Calculated properties

orthorhombic Fe4CoTe4(102) slab (Pmm2)
functional: r²SCAN
remark: may be polar
surface energy: 0.53 J/m²

triclinic CsGe2Br5(011) slab (P1)
functional: r²SCAN+rVV10
surface energy: 0.20 J/m²

monoclinic In2AgNaSe4(10-1) slab (P2/c)
functional: r²SCAN+rVV10
surface energy: 0.43 J/m²

hexagonal Ga2SrAs2(20-21) slab (P6_3/mmc)
functional: r²SCAN
remark: may be polar
surface energy: 0.78 J/m²

trigonal RuMo5(01-12) slab (P-3m1)
functional: r²SCAN+rVV10
surface energy: 3.36 J/m²

La3BiO7 (Cmcm), (010) surface
functional: r²SCAN
remark: may be polar
surface energy: 1.17 J/m²

monoclinic Mo6NbN4(100) slab (C2/m)
functional: r²SCAN
surface energy: 2.01 J/m²

GeSeS (P21/c), (001) surface
functional: r²SCAN
surface energy: 0.02 J/m²